Computed values

Formula, System, Method, Remark, Result
amorphous InGaZnO4 (cooled at 270 K/ps), "O atom (neighbours In at 2.05 Å (which has 5 O), In at 2.08 Å (5 O), Zn at 2.14 Å (5 O)), defect-free, quenched sample 4", r2SCAN, not checked against measurements; a learned potential made the glass, initial-state oxygen 1s core-electron binding energy minus its mean value in the film without defects -0.54 eV
amorphous In-Ga-Zn oxide (In:Ga:Zn = 2:1:1), "O atom (bonded to 3 In and 1 Zn; 3.82 Å from the defect) at an O vacancy (charge +2; the missing O was bonded to 2 In and 2 Zn; nearest metals Zn at 1.8 Å, Zn at 2.1 Å, In at 2.3 Å, In at 2.7 Å and Ga at 3.3 Å)", r2SCAN, "not checked against measurements; a learned potential made the glass; includes a lasting rearrangement of the glass; without the cell's charged background, about 0.2 eV higher per unit of positive charge; with the core hole its sign may differ", "initial-state oxygen 1s core-electron binding energy minus its mean value in the film without defects 0.70 eV; O 1s binding energy shift in the initial-state approximation, relative to the same atom without the defect -0.33 eV"